When O12Sc6Te in #148 is calculated with MACE-MPA-0 (machine-learned potential), the highest zone-center phonon frequency of the computed cell is 690.7 cm^-1. We ran r²SCAN on Sn2Sb2Te3Se2 in Cm and found that its highest zone-center phonon frequency of the computed cell is 161.8 cm^-1.